First-principles data

Compound & Theory & Remark & Formation energy (against CH4(g), H2O(g) and H2(g)) [eV] \\
\hline
CC(O)O adsorbed on the Ru(10-15) surface & optB88-vdW//rev-vdW-DF2 & the same calculation in rev-vdW-DF2 missed its lab check & 1.75 \\